YPtPdIn (P-3m1), neutral platinum monovacancy, 32-site supercell by HISS -> density of states within about 0.4 eV of the Fermi level 0.451 states/eV per atom
K2NaSbO4 (I-4), (100) surface plane, 9.2 Å slab by HISS+SOC -> calculated smallest direct gap 5.200 eV